Calculated properties

Al1 Fe1 H6 K1 (No. 149) by HSE → calculated band gap E_g 3.54 eV